Calculations on a surface Co atom (bonded to H and 9 Co; level with the adsorbate-free surface's top heavy atom; one of 2 alike) beside the adsorbed product of the step B2H6 → H* + B2H5* (B2H6 dissociates at its B-H bond) on clean Co(0001) (coverage 1.19 per nm²) with r2SCAN ΔSCF on r2SCAN+rVV10 geometries (remark: its lab check passed, but had no case like this; the product may have lower forms; about the mean of a spin-split line) yield a Co 2p3/2 core-level shift with respect to the substrate line of -0.04 eV, an initial-state Co 2p3/2 chemical shift referenced to the substrate signal of -0.07 eV and a core-hole screening contribution to the Co 2p3/2 BE shift relative to the substrate signal of 0.03 eV.